DFT results

LDA run on (010)-oriented TiGa2F8 surface (C2/m), film thickness 3.4 Å (remark: doubtful: it includes the strain energy of another functional's geometry) finished: surface formation energy = 0.94 J m-2
HSE06 run on (110)-oriented MgLaNiAl surface (Cmc21), film thickness 4.0 Å (remark: doubtful: it includes the strain energy of another functional's geometry) finished: surface formation energy = 1.12 J m-2
LDA run on (001)-oriented Bi2Te2Se surface (P21/m), film thickness 11.9 Å (remark: doubtful: it includes the strain energy of another functional's geometry) finished: surface formation energy = 0.43 J m-2
HSE06 run on (100)-oriented Cs2PdHgCl6 surface (I4/mmm), film thickness 14.8 Å finished: surface formation energy = 0.13 J m-2
HSE06 run on (001)-oriented CsAuSe2S surface (C2/c), film thickness 14.1 Å finished: surface formation energy = 0.06 J m-2
WC run on Ag3Cu7 (Pmmm), (110) surface, 8.1 Å film (remark: doubtful: it includes the strain energy of another functional's geometry) finished: surface formation energy = 1.54 J m-2
r²SCAN run on (101)-oriented BaMg2Bi2 surface (I4/mmm), film thickness 8.8 Å finished: surface formation energy = 0.48 J m-2
r²SCAN run on (100)-oriented Ir4Rh5 surface (I4/mmm), film thickness 8.1 Å finished: surface formation energy = 2.80 J m-2